r²SCAN+rVV10 gives the reaction C3H8(g) → CH(CH3)2* + H* (dissociative adsorption; CH(CH3)2 goes to the Al atom and H to the N atom) at two top atoms that face each other across a trough (bare Al and bare N) on clean (10-10) surface of AlN (cell area 1.23 nm²) (remark: charges from the smooth valence density) a q_Bader of the atoms that came from the gas, at the transition state of -0.22 e and a Σq_Bader over the gas-derived atoms, products adsorbed of -0.31 e.